DFT results

1. clean Rh(111), Al atom (bonded to 3 N, and to 3 Rh of the surface) of intact adsorbed Al(NMe2)3, adsorbed at an areal density of 1.01/nm²: r2SCAN ΔSCF on r2SCAN+rVV10 geometries (remark: its lab check passed, but had no case like this; its calibration, in a metal, may not carry over) Al 2p3/2 core-level binding energy relative to E_F (calibrated against one experimental peak) 73.39 eV
2. SnF4(001), reaction SnH* + F* + SiH4(g) → SnH2* + SiH3F(g) at a top Sn atom (originally bonded to 6 F), 1.65 nm² cell: HSE06-D3(BJ)//r2SCAN+rVV10 (remark: not checked against measurements; a state may be metastable) ligand-uptake reaction energy -0.80 eV
3. Na2Si2O5 in the amorphous state, reaction Si-O + HF → Si-F + H-O of one molecule with one Si-O bond, at one 1.57 Å bond picked for a low transition state, with the attacked Si bonded to 4 O, and the leaving O to 1 Si and 3 Na at angles of 94°, 99° and 127° to the bond, with the molecule beside it, before it reacts: r2SCAN+rVV10 (remark: a learned potential made the glass; other bonds change too) Bader charge on the attacked Si atom 3.22 e, leaving O Bader charge -1.61 e, QTAIM charge of the molecule's F atom -0.81 e, atoms-in-molecules (AIM) net charge of the transferred hydrogen 0.72 e
4. IrO2 [P4_2/mnm, no. 136], rutile-type, tension parallel to [001] (other stress components fully relaxed): DFT-r2SCAN (remark: run without spin, though a magnetic state lies lower at the highest stress; past the first instability in r2SCAN) stiffness of the softest long-wavelength acoustic mode at a tensile strain of 15% 22.7 GPa
5. symmetric Σ7 (321)[-111] tilt grain boundary in NiAl (CsCl structure) decorated with Cu on Al sites, solute coverage of 1.09 nm⁻²: DFT-r2SCAN nearest-neighbour Cu–Ni spacing (minimum) 2.43 Å, nearest-neighbour Cu–Al spacing (minimum) 2.51 Å, net Bader charge of the Cu solute atom -0.34 e, increase in normal expansion over the pure, solute-free grain boundary -0.03 Å
6. clean Mo(110), ordered monolayer of the alcohol C10H5F17O (R-OH → RO* + ½ H2, R = 1H,1H,2H,2H-perfluorodecyl), 3.58 × 10¹⁴ molecules/cm², 1 per cell: optB88-vdW on rev-vdW-DF2 geometries (remark: this kind of calculation missed its lab check; such changes were mostly too negative; noisy by about 0.05 eV) overlayer-induced change in work function ΔW 0.25 eV
7. SiH4(ads) → SiH3(ads) + H(ads) on Mo3Si(110) (Si termination, Si precoverage 8.9 nm⁻²), slab cell with a surface area of 1.35 nm²: RPBE//rev-vdW-DF2 reverse barrier referenced to the products adsorbed separately 1.40 eV, transition-state energy relative to the gas-phase reactant 0.64 eV
8. baddeleyite-type HfO2, nearest-neighbor Lu_Hf–Ti_Hf pair, defect charge of -1: DFT-r2SCAN (remark: such values missed their lab check) O 1s binding energy shift relative to defect-free bulk in the initial-state approximation (single atom 0.7 Å from the defect centre) 0.12 eV, O 1s binding energy shift relative to defect-free bulk in the initial-state approximation (single atom 2.3 Å from the defect centre) 0.01 eV, O 1s binding energy shift relative to defect-free bulk in the initial-state approximation (single atom 2.4 Å from the defect centre) 0.07 eV, O 1s binding energy shift relative to defect-free bulk in the initial-state approximation (single atom 2.5 Å from the defect centre) -0.37 eV, O 1s binding energy shift relative to defect-free bulk in the initial-state approximation (single atom 2.9 Å from the defect centre) -0.54 eV, initial-state O 1s ΔBE referenced to the defect-free host (1 atom, distance to defect center 3.0 Å, algebraic minimum over 2 nonequivalent sites at that distance) -0.41 eV
9. amorphous indium gallium zinc oxide with an atomic ratio of In:Ga:Zn = 5:1:6, O atom (bonded to 3 In and 1 Zn at 2.03 to 2.20 Å), defect-free, melt-quenched sample 5: LAK on r2SCAN geometries (remark: such values missed their lab check; a learned potential made the glass) oxygen-17 quadrupolar coupling C_Q 1.71 MHz
10. wurtzite AlN [P63mc], Y on Al's site next to a vacancy of N, charge 0, spin 1/2, about Cs symmetry, nucleus: N with 3 Al at 1.86 to 1.87 Å and 1 Y at 2.26 Å, 2.26 Å from the atom with the most spin: r2SCAN on HSE06 geometries ¹⁴N NQCC -0.81 MHz, integrated spin magnetization in the atom's Voronoi volume 0.023 electrons
11. amorphous SiO2 with 4.1 OH per nm², band of the rock of CH3 bonded to C (mixed with the rock of CH3 bonded to N; rock of CH2 bonded to C and N; the higher in wavenumber of 2 such; one mode per cell) at the reacting site after the step O-H* + (O)2Hf(NEtMe)2* → (O)3Hf(NEtMe)* + HNEtMe (earlier: Hf(NEtMe)4 binds at O-H and loses NEtMe as HNEtMe, then the grafted group loses NEtMe as HNEtMe to another O-H), 1.5 nm² cell: DFT-PBEsol (remark: not checked against measurements; one small patch, and a learned potential made the glass; the product may have lower forms; rough, from few k-points) in-plane infrared intensity I_x + I_y per cell 5.5 km/mol
12. amorphous indium gallium zinc oxide with an atomic ratio of In:Ga:Zn = 4:1:1, Ga atom (bonded to 5 O; 3.70 Å from the defect) at an O vacancy with one H 3.2 Å away (charge -1; as H on metal; the missing O was bonded to 2 In, 1 Ga and 1 Zn; the metals nearest to the vacant site are Ga at 1.5 Å, In at 1.9 Å, In at 2.1 Å, Ga at 3.7 Å and In at 3.8 Å): HSE06 on r2SCAN geometries (remark: such values missed their lab check; a learned potential made the glass; it may ionize in a larger cell; metals trap two of the electrons, and in HSE06 such forms are almost never as stable as charge +1; includes a lasting rearrangement of the glass) quadrupole interaction constant C_Q of the ⁷¹Ga nucleus -19.7 MHz
13. cyclo[CCCH2CH2CCHCH2CH2]* + * → cyclo[CCCH2CH2CCCH2CH2]* + H* over Ir(100): r2SCAN+rVV10//rev-vdW-DF2 (remark: the same calculation in rev-vdW-DF2 missed its lab check) transition-state energy relative to the adsorbed reactant 0.20 eV
14. amorphous indium gallium zinc oxide with an atomic ratio of In:Ga:Zn = 1:3:6, Zn atom (bonded to 4 O; 3.47 Å from the defect) at an O vacancy holding one H (charge +1; as H on metal; the missing O was bonded to 1 Ga and 3 Zn; nearest metals Zn at 1.7 Å, Zn at 2.1 Å, Ga at 2.7 Å, Zn at 2.7 Å and Ga at 3.5 Å): DFT-r2SCAN (remark: not checked against measurements; a learned potential made the glass; without the cell's charged background, about 0.2 eV higher per unit of positive charge; with the core hole its sign may differ) initial-state Zn 1s core-level shift (CLS) from the mean Zn binding energy in the defect-free film 0.00 eV, change in the atom's initial-state Zn 1s binding energy on introducing the defect 0.06 eV
15. the aqueous cleavage of the Zr-O bond of ZrF3-OSi(OH)3 (a cluster model of a silicate of Zr) by HCl, 3 further explicit waters, etchant at 1 mol/L, its parts already together, a path on which the metal first binds the new group: PBE0-D3(BJ)/SMD//B3LYP-D4 (remark: this method missed its lab check; includes the metal's uptake of water; the metal may hold too few waters; forms with a further bridge, which can be much lower, were left out) free energy of the pre-reaction complex with respect to the isolated reactants at 25 °C -56.0 kJ mol⁻¹, ΔG‡(TS1) vs. separated reactants (Zr–Cl formation, 25 °C) -11.0 kJ mol⁻¹, ΔG of the first intermediate (bond unbroken, new non-aqua ligand on the metal) vs. separated reactants at 25 °C -44.0 kJ mol⁻¹, relative free energy of the bond-intact second intermediate bearing a new non-aqua ligand on the metal (25 °C, sum of isolated reactants set to zero) -50.9 kJ mol⁻¹, ΔG(TS3, Zr–O cleavage) vs. separated reactants at 25 °C -18.5 kJ mol⁻¹, Gibbs free energy of the product complex relative to the separated reactants at 25 °C -53.4 kJ mol⁻¹
16. ZrSi2 [Cmcm, no. 63], Re_Si, most favorable crystallographically distinct site, rich conditions limited only by the pure elements or spontaneous vacancies, no other intermetallics or compounds included: PBEsol on r2SCAN geometries (remark: not checked against measurements) dissolution energy of Re from bulk Re (Zr-rich) 1.30 eV, dissolution energy of Re from bulk Re (Si-rich) 2.44 eV
17. rutile MgF2 [P42/mnm], Mn on Mg's site: DFT-r2SCAN Q_Bader(Mn), q = +2 2.28 e, Q_Bader(Mn), q = +1 2.06 e, Q_Bader(Mn), q = 0 1.64 e
18. ordered In0.125Al0.875N [Cm, no. 8], Pd_i, ordered phase of the alloy: DFT-HSE06 (remark: a lower state may be missing; less sure for a partly filled d or f shell; a charge may not be stable; the host's gap may be too narrow; this method missed its lab check) (3+/2+) level relative to the valence band maximum 0.25 eV, (3+/2+) level's depth below the conduction band minimum 4.29 eV
19. amorphous indium gallium zinc oxide with an atomic ratio of In:Ga:Zn = 1:4:1, Zn atom (bonded to 4 O; to 5 O without the defect; 3.74 Å from the defect) at an O vacancy (charge +2; the missing O was bonded to 2 Ga and 1 Zn; nearest metals Ga at 2.0 Å, Ga at 2.3 Å, Ga at 2.6 Å, Zn at 2.7 Å and In at 3.4 Å): DFT-r2SCAN (remark: such values missed their lab check; a learned potential made the glass; includes a lasting rearrangement of the glass) ⁶⁷Zn NQCC (C_Q) 20.2 MHz, quadrupolar asymmetry 0.75
20. clean InAs(110), surface As atom (bonded to H and 3 In; 0.3 Å below the adsorbate-free surface's top heavy atom) beside the adsorbed product of the step N2H4 → NHNH2* + H* (N2H4 dissociates at a bond to H), adsorbed at an areal density of 0.64/nm²: r2SCAN on r2SCAN+rVV10 geometries (remark: the product may have lower forms) Bader charge on As in the ground state -0.34 e, final-state Bader charge of As, including the core-hole charge -0.39 e
21. initially bare Au(111), after adsorbing 1.1 F per nm², reaction 1/2 F2(g) → F(surface), 0.87 nm² cell: rev-vdW-DF2//r2SCAN+rVV10 (remark: r2SCAN+rVV10 missed its lab check) mean reaction energy between zero coverage and this coverage -1.75 eV
22. clean bixbyite In2O3(111) surface, surface O atom (bonded to 2 In, and to Mo of the adsorbate; 0.3 Å above the adsorbate-free surface's top heavy atom) beside intact adsorbed MoF6, adsorbed at an areal density of 0.56/nm²: r2SCAN+rVV10 (remark: partly dissociated, with a bond stretched by over 18%; at best metastable, as a reacted form is lower; a bond of the surface opens) distance from O to its nearest bonded In neighbour 2.32 Å, largest bond length d(O–In) 2.41 Å, r(O_surf–Mo_ads) 1.82 Å
23. amorphous oxide of Ga and Zn in the atomic ratio 2:1, O atom (neighbours Ga at 1.86 Å (which has 4 O), Zn at 2.01 Å (4 O), Zn at 2.06 Å (4 O), Zn at 2.15 Å (4 O); 2.42 Å from the defect) at an O vacancy (charge +2; the missing O was bonded to 2 Ga and 1 Zn; nearest metals Zn at 1.9 Å, Ga at 2.5 Å, Ga at 2.8 Å, Ga at 2.8 Å and Ga at 3.2 Å): LAK on r2SCAN geometries (remark: such values missed their lab check; a learned potential made the glass) oxygen-17 quadrupolar coupling C_Q -2.66 MHz, quadrupolar asymmetry 0.40
24. β-Si3N4(0001) with surface densities of 6.0 nm⁻² for NH2 and 6.0 nm⁻² for NH, band of the free N-H stretch of hydrogen-bonded NH2 bonded to Hf and Si (the higher in wavenumber of 2 such; one mode per cell) at the reacting site after the step N-HfCl(NH2)2* + NH3 → N-Hf(NH2)3* + HCl (earlier: HfCl4 binds at N-H and loses Cl as HCl, then NH3 replaces the grafted group's Cl with NH2, releasing HCl (twice)), 1.5 nm² per periodic cell: DFT-PBEsol (remark: not checked against measurements; the product may have lower forms) I_IR per cell (E ⊥ surface) 3.1 km/mol
25. MoC [P-6m2, no. 187], Ag impurity, chemical potentials bounded by the elemental phases or spontaneous vacancy formation, competing compounds not considered: PBEsol on r2SCAN geometries (remark: not checked against measurements) Mo-rich equilibrium activation enthalpy of interstitial diffusion, with its most stable site as the zero of energy 8.01 eV, C-rich equilibrium activation enthalpy of interstitial diffusion, with its most stable site as the zero of energy 8.46 eV
26. Re [P63/mmc], O migration by the interstitial mechanism, in the fastest direction, along [001], under 1 bar of O2, as if the solution stayed dilute and no compound formed: PBEsol + harmonic transition-state theory on rescaled r2SCAN geometries and vibrations (remark: the same calculation in r2SCAN missed its lab check on diffusivities; reaching this path from the most stable site may cost more) log10 permeability in atoms/(m·s) at 100 °C 1.2, log10 permeability in atoms/(m·s) at 400 °C 8.5, log10 permeability in atoms/(m·s) at 800 °C 11.9
27. HfZrO4 [Pc], Cr on Hf's site, net spin 1 μB at charge +1 and 2 μB at charge 0: HISS (remark: this method missed its lab check) (+/0) level relative to the valence band maximum 1.15 eV, (+/0) level's depth below the conduction band minimum 5.34 eV
28. AlAs, nearest-neighbor O_As–H_i pair, charge 0, atom: Al with 1 H at 1.87 Å, 1 O at 1.96 Å and 3 As at 2.55 to 2.59 Å, 1.9 Å from the defect: PBEsol ΔSCF on r2SCAN geometries (remark: such values missed their lab check, which had only other elements; one k-point can split like atoms by about 0.3 eV) Al 2p binding energy shift with respect to the pristine bulk 0.85 eV
29. RhSi [Pnma, no. 62], Y_Rh, chemical potentials bounded by the elemental phases or spontaneous vacancy formation, competing compounds not considered: RPBE on r2SCAN geometries (remark: not checked against measurements; may not be converged with the cell's size) dissolution energy of Y from bulk Y (Rh-rich) 2.50 eV, dissolution energy of Y from bulk Y (Si-rich) 0.92 eV
30. InGaZnO4 in the amorphous state, reaction In-O + HBr → In-Br + H-O of one molecule with one In-O bond, lowest among the bonds of this kind examined: r2SCAN+rVV10 (remark: this method missed its lab check on reaction energies; a learned potential made the glass; the search is unsure in glasses with a metal; includes a lasting rearrangement of the glass) overall reaction energy from the free gas molecule and guest-free glass to the product (negative if downhill) -0.39 eV
31. amorphous indium gallium zinc oxide with an atomic ratio of In:Ga:Zn = 3:2:1, O atom (of those within 4 Å) whose 1s level changes most at an O vacancy (charge +2): LAK with a full core hole on r2SCAN geometries (remark: such values missed their lab check; a learned potential made the glass; some sites aren't minima in HSE06; some sites include a lasting rearrangement of the glass) 36-site average of the O K-shell photoabsorption threshold E_th (0.25 Mb crossing, 1 eV smearing, calibrated to the experimental ZnO peak position) 531.72 eV, lowest O K-edge XAS onset energy among 36 sites (at a cross section of 0.25 Mb, broadened by 1 eV, aligned to the experimental ZnO peak) 530.28 eV, highest site-resolved O K-edge NEXAFS onset (36 sites, threshold of 0.25 Mb, spectra broadened by 1 eV and calibrated to the experimental peak of ZnO) 532.92 eV, 1σ scatter of the O K-edge XAS onset over 36 sites 0.65 eV, mean O K-edge absorption threshold energy over the 4 sites coordinated to 2 In and 1 Ga (defined at 0.25 Mb, 1 eV broadening, energy axis calibrated on the measured ZnO peak) 531.58 eV, onset energy E_onset of the O K absorption edge at 0.25 Mb (average of the 5 sites with a first coordination shell of 2 In, 1 Ga and 1 Zn, 1 eV broadening, calibrated against the measured ZnO peak) 531.94 eV
32. aqueous reaction of H2O2 with Ge(GeH3)2(OH)-GeH3 (a model cluster for germanium) that oxidizes the Ge–Ge bond, one-step oxidation, [etchant] = 1 M, 3 extra explicit H2O: ωB97M-V/C-PCM//B3LYP-D4 (remark: this method missed its lab check) free-energy barrier relative to infinitely separated reactants, 2 Ge-O bonds form, Ge-Ge breaks, O-O breaks, 25 °C 156.7 kJ mol⁻¹